When an O atom (bonded to P, and to Cu of the surface) of intact adsorbed BuPO3H2 on bare Cu(111) slab (coverage 0.67 per nm²) is calculated with PBEsol ΔSCF on r2SCAN+rVV10 geometries (remark: not checked against measurements), the core-level O 1s binding-energy shift (relative to O bonded to P in gaseous BuPO3H2, after adding the adsorbate-free surface's work function) is -0.56 eV.
When substitutional La on the Al site adjacent to substitutional Ga on the Al site (La_Al–Ga_Al) in corundum (Al2O3) (charge -2, atom: O with 2 Al at 1.77 to 1.86 Å and 1 La at 2.10 Å, 2.1 Å from the defect) is calculated with PBEsol ΔSCF on r2SCAN geometries (remark: such values missed their lab check), the O 1s core-electron binding energy shift (ΔCEBE) relative to the pristine lattice is -2.39 eV.
We ran r2SCAN ΔSCF on HSE06 geometries on an O atom (bonded to 2 Si at 1.60 to 1.61 Å with an angle of 155°; 5.3 Å from the defect's centre; 6.1 Å into the amorphous SiO2 from the other interface) at an O vacancy (charge +1; spin moment 1 μB; 4.6 Å into the amorphous SiO2 from the interface) in a stack of SiO2/4H-SiC(1-100) stack (remark: atoms' shifts narrowly missed their lab check; one small model of the interface; the mean of any spin-split line; atoms move off their sites) and found that its ΔBE (O 1s, same atom, with defect minus without) is 0.16 eV.
When an O atom (in C4H10GaO3; bonded to 2 O) of the adsorbed product of the step O-GaEt2* + O3 → O-GaEt(CH2CH2-OOOH)* (earlier: GaEt3 binds at O-H and loses Et as C2H6) on low-cristobalite SiO2 (101) facet terminated by single silanols at 4.9/nm² (coverage 0.61 per nm²) is calculated with r2SCAN ΔSCF on r2SCAN+rVV10 geometries (remark: not checked against measurements; the product may have lower forms; less sure, as electrons probably drifted into a level that the hole pulls down), the ΔBE(O 1s) relative to the O atom bonded to 2 O atoms in O3(g) is -6.88 eV and the ΔBE_fs(O 1s) relative to O bonded to 2 O in gas-phase O3 is -2.25 eV.
When an O atom (bonded to 2 Hf at 2.06 to 2.13 Å and 1 La at 2.24 Å; bonded to the added La; 2.8 Å into the amorphous HfO2 from the interface) at an O vacancy with 2 La in place of 2 Hf beside it (charge 0; 1.6 Å into the amorphous HfO2 from the interface) in a stack of amorphous HfO2/amorphous In2O3 heterostructure is calculated with HSE06 ΔSCF (remark: atoms' shifts narrowly missed their lab check; one small model of the interface; includes a wider rearrangement of the stack), the ΔBE (O 1s, same atom, with defect minus without) is -0.27 eV.
When interstitial O adjacent to a substitutional Sb dopant (O_i–Sb_Ge) in alpha-Ge (at the measured lattice, charge +1, atom: O with 2 Ge at 1.79 to 1.80 Å, part of the defect) is calculated with r2SCAN ΔSCF (remark: such values missed their lab check; one k-point can split like atoms by about 0.3 eV), the O 1s core-level shift with respect to the oxygen interstitial in the 0 charge state is 0.32 eV, the O 1s BE shift due to initial-state effects, relative to the O_i defect at q = 0 is 0.34 eV and the core-hole screening contribution to the O 1s binding-energy shift with respect to the oxygen interstitial with charge 0 is -0.02 eV.
When an O atom (in CH2O; bonded to C, and to 2 Ta of the surface) of the adsorbed product of the step OMe* → H2C=O* + H* (earlier: OMe is adsorbed alone) on bare Ta(110) slab (coverage 0.81 per nm²) is calculated with PBEsol ΔSCF on r2SCAN+rVV10 geometries (remark: not checked against measurements; the product may have lower forms), the core-level O 1s binding-energy shift (relative to O bonded to H and C in gaseous MeOH, after adding the adsorbate-free surface's work function) is -2.61 eV.
We ran HSE06 ΔSCF on r2SCAN+rVV10 geometries on an O atom (in C9H21O3Ti; bonded to C and Ti; one of 2 alike) of the adsorbed product of the step O-H* + Ti(OiPr)4 → O-Ti(OiPr)3* + iPrOH on (-111) face of monoclinic-phase HfO2 hydroxylated to 2.3 terminal and 2.3 bridging OH nm⁻² with 2.3 coadsorbed H2O nm⁻² (coverage 0.76 per nm²) (remark: not checked against measurements; the product may have lower forms) and found that its O 1s core-level shift (CLS) vs. O bonded to C and Ti in gas-phase Ti(OiPr)4 is -0.58 eV.
We ran r2SCAN ΔSCF on an O atom (neighbours Ga at 1.84 Å (which has 4 O), Zn at 1.99 Å (5 O), Zn at 1.99 Å (4 O), Zn at 2.11 Å (5 O)) in gallium zinc oxide (amorphous, 1 Ga per 5 Zn) (defect-free, quenched sample 3) (remark: not checked against measurements; a learned potential made the glass) and found that its E_B(O 1s) − ⟨E_B(O 1s, defect-free film)⟩ is 0.24 eV.
When an O atom (bonded to 1 Al at 1.82 Å, 1 Ga at 1.89 Å and 1 In at 2.08 Å; bonded to the added Al; 3.3 Å into the amorphous InGaZn4O7 from the interface) at Al on Zn's site with added H (charge +2; 3.6 Å into the amorphous InGaZn4O7 from the interface) in a stack of amorphous HfO2/amorphous InGaZn4O7 heterostructure is calculated with r2SCAN ΔSCF on HSE06 geometries (remark: atoms' shifts narrowly missed their lab check; one small model of the interface), the ΔBE (O 1s, same atom, with defect minus without) is 1.25 eV.
We ran HSE06 ΔSCF on r2SCAN geometries on an O atom (neighbours Zn at 1.99 Å (which has 4 O), Zn at 2.07 Å (4 O), In at 2.10 Å (5 O), In at 2.11 Å (5 O)) in amorphous In-Zn oxide (In:Zn = 1:2) (defect-free, quenched sample 6) (remark: not checked against measurements; a learned potential made the glass) and found that its E_B(O 1s) − ⟨E_B(O 1s, defect-free film)⟩ is 0.29 eV.
When an O atom (bonded to 1 Ga at 1.82 Å and 2 Zn at 2.00 to 2.05 Å; 2.6 Å from the defect's centre; 6.8 Å into the amorphous InGaZnO4 from the interface) at W on Ga's site with added H (charge +3; spin moment 1 μB; 6.8 Å into the amorphous InGaZnO4 from the interface) in a stack of amorphous SiO2/amorphous InGaZnO4 heterostructure is calculated with PBEsol ΔSCF on HSE06 geometries (remark: atoms' shifts narrowly missed their lab check; one small model of the interface; the mean of any spin-split line; includes a wider rearrangement of the stack; an unsure alignment), the O 1s CLS vs. mean BE inside defect-free a-InGaZnO4 is 0.81 eV.
We ran HSE06 ΔSCF on r2SCAN geometries on an O atom (neighbours Ga at 1.78 Å (which has 4 O), In at 2.04 Å (5 O), In at 2.13 Å (5 O)) in amorphous In-Ga-Zn oxide (In:Ga:Zn = 1:3:2) (defect-free, quenched sample 8) (remark: not checked against measurements; a learned potential made the glass) and found that its E_B(O 1s) − ⟨E_B(O 1s, defect-free film)⟩ is -0.44 eV.
When an O atom (bonded to 1 Al at 1.75 Å and 2 Hf at 2.01 to 2.56 Å; 3.1 Å from the defect's centre; 1.3 Å into the amorphous Al2O3 from the interface) at an O vacancy (charge 0; 0.5 Å into the amorphous Al2O3 from the interface) in a stack of amorphous HfO2/amorphous Al2O3 heterostructure is calculated with PBEsol ΔSCF on HSE06 geometries (remark: atoms' shifts narrowly missed their lab check; one small model of the interface), the O 1s CLS vs. mean BE inside defect-free a-Al2O3 is -0.68 eV, the O 1s ΔBE (initial-state part, ref. mean BE inside a-Al2O3 without the defect) is -0.01 eV and the final-state shift ΔE_FS(O 1s) vs. the mean line inside a-Al2O3 without the defect is -0.67 eV.
When an O atom (bonded to 1 W at 1.78 Å and 2 Zn at 2.07 to 2.30 Å; bonded to the added W; 5.3 Å into the amorphous InGaZnO4 from the interface) at W on Ga's site with added H (charge +4; 6.7 Å into the amorphous InGaZnO4 from the interface) in a stack of amorphous Al2O3/amorphous InGaZnO4 heterostructure is calculated with PBEsol ΔSCF on HSE06 geometries (remark: atoms' shifts narrowly missed their lab check; one small model of the interface; includes a wider rearrangement of the stack), the ΔBE (O 1s, same atom, with defect minus without) is 0.66 eV, the initial-state part of the defect-induced O 1s BE shift (same atom, with vs. without the defect) is 0.99 eV and the final-state (screening) contribution to the O 1s binding energy shift relative to the same atom in the defect-free structure is -0.33 eV.
When an O atom (of a hydroxyl; neighbours Ga at 1.99 Å (which has 5 O), Zn at 2.07 Å (5 O), Zn at 2.16 Å (3 O); H at 0.973 Å; 0.97 Å from the defect) at interstitial H (charge -1; as a hydroxyl; nearest metals Zn at 2.5 Å, Ga at 2.5 Å, Zn at 2.6 Å, Ga at 2.8 Å and Ga at 3.0 Å) in amorphous Ga-Zn oxide (Ga:Zn = 5:1) is calculated with HSE06 ΔSCF on r2SCAN geometries (remark: a learned potential made the glass; metals trap two of the electrons; without the cell's charged background, about 0.2 eV higher per unit of positive charge), the E_B(O 1s) − ⟨E_B(O 1s, defect-free film)⟩ is 0.92 eV.
When an O atom (bonded to 3 Hf at 1.95 to 2.78 Å; 2.6 Å from the defect's centre; 7.2 Å into the amorphous HfO2 from the interface) at an O vacancy (charge +2; 5.3 Å into the amorphous HfO2 from the interface) in a stack of HfO2 on (001) silicon is calculated with HSE06 ΔSCF (remark: atoms' shifts narrowly missed their lab check; one small model of the interface; includes a wider rearrangement of the stack; atoms move off their sites; the defect has rebonded away from its first site; not converged with the cell's size), the ΔBE (O 1s, same atom, with defect minus without) is 0.67 eV.
We ran PBEsol ΔSCF on HSE06 geometries on an O atom (bonded to 3 Al at 1.74 to 1.85 Å; 2.4 Å from the defect's centre; 3.0 Å into the amorphous Al2O3 from the interface) at an O vacancy (charge 0; 2.0 Å into the amorphous Al2O3 from the interface) in a stack of amorphous ZrO2/amorphous Al2O3 heterostructure (remark: atoms' shifts narrowly missed their lab check; one small model of the interface) and found that its ΔBE (O 1s, same atom, with defect minus without) is 0.24 eV, its initial-state part of the defect-induced O 1s BE shift (same atom, with vs. without the defect) is 0.53 eV and its final-state (screening) contribution to the O 1s binding energy shift relative to the same atom in the defect-free structure is -0.29 eV.
We ran PBEsol ΔSCF on HSE06 geometries on an O atom (bonded to 1 Ga at 1.85 Å, 1 Zn at 1.96 Å and 1 In at 2.15 Å; 2.6 Å from the defect's centre; 5.2 Å into the amorphous InGaZnO4 from the interface) at an O vacancy (charge 0; 6.3 Å into the amorphous InGaZnO4 from the interface) in a stack of amorphous HfO2 on amorphous InGaZnO4 (remark: atoms' shifts narrowly missed their lab check; one small model of the interface; includes a wider rearrangement of the stack) and found that its O 1s CLS vs. mean BE inside defect-free a-InGaZnO4 is -0.27 eV, its O 1s ΔBE (initial-state part, ref. mean BE inside a-InGaZnO4 without the defect) is -0.17 eV and its final-state shift ΔE_FS(O 1s) vs. the mean line inside a-InGaZnO4 without the defect is -0.10 eV.
We ran HSE06 ΔSCF on r2SCAN+rVV10 geometries on an O atom (bonded to S and Zn of the surface; O-surface S 1.65 Å, O-surface Zn 1.99 Å) of reacted O3 (split into 3 × O (on S and Zn)) on bare zinc-blende ZnS(110) (coverage 0.82 per nm²) (remark: not checked against measurements; other products may be lower) and found that its BE(O 1s) − BE(O 1s, O bonded to O in O3 gas) is -5.27 eV.
When an O atom (neighbours Ga at 1.86 Å (which has 4 O), Zn at 1.99 Å (4 O), Zn at 2.09 Å (4 O), In at 2.18 Å (6 O)) in amorphous In-Ga-Zn oxide (In:Ga:Zn = 2:1:3) (defect-free, quenched sample 7) is calculated with HSE06 ΔSCF on r2SCAN geometries (remark: not checked against measurements; a learned potential made the glass), the E_B(O 1s) − ⟨E_B(O 1s, defect-free film)⟩ is 0.86 eV.
When an O atom (neighbours Ga at 1.93 Å (which has 4 O), In at 2.22 Å (6 O), Zn at 2.22 Å (4 O), In at 2.34 Å (6 O); 3.91 Å from the defect) at an O vacancy (charge +2; the missing O was bonded to 1 In and 2 Ga; nearest metals In at 1.9 Å, Ga at 2.5 Å, Ga at 2.6 Å, Ga at 3.0 Å and Ga at 3.3 Å) in amorphous multicomponent oxide with In, Ga and Zn cations in a mole ratio of 2:3:1 is calculated with r2SCAN ΔSCF (remark: not checked against measurements; a learned potential made the glass; without the cell's charged background, about 0.2 eV higher per unit of positive charge), the E_B(O 1s) − ⟨E_B(O 1s, defect-free film)⟩ is 0.17 eV.
We ran r2SCAN ΔSCF on an O atom (neighbours Zn at 1.90 Å (which has 4 O), Zn at 2.01 Å (4 O), Zn at 2.03 Å (4 O), In at 2.29 Å (5 O); 3.36 Å from the defect) at an O vacancy (charge +2; the missing O was bonded to 2 In and 2 Zn; nearest metals In at 2.1 Å, Zn at 2.4 Å, In at 2.6 Å, Zn at 2.8 Å and Zn at 2.8 Å) in amorphous multicomponent oxide with In, Ga and Zn cations in a mole ratio of 5:1:3 (remark: not checked against measurements; a learned potential made the glass; includes a lasting rearrangement of the glass; without the cell's charged background, about 0.2 eV higher per unit of positive charge) and found that its E_B(O 1s) − ⟨E_B(O 1s, defect-free film)⟩ is -0.27 eV.
We ran PBEsol ΔSCF on HSE06 geometries on an O atom (bonded to 1 Al at 1.77 Å, 1 Zn at 1.94 Å and 1 In at 2.14 Å; 2.5 Å from the defect's centre; 1.8 Å into the amorphous InGa3Zn2O8 from the interface) at N on O's site with added H (charge 0; 1.0 Å into the amorphous InGa3Zn2O8 from the interface) in a stack of amorphous Al2O3/amorphous InGa3Zn2O8 heterostructure (remark: atoms' shifts narrowly missed their lab check; one small model of the interface) and found that its ΔBE (O 1s, same atom, with defect minus without) is 0.03 eV, its initial-state part of the defect-induced O 1s BE shift (same atom, with vs. without the defect) is 0.07 eV and its final-state (screening) contribution to the O 1s binding energy shift relative to the same atom in the defect-free structure is -0.04 eV.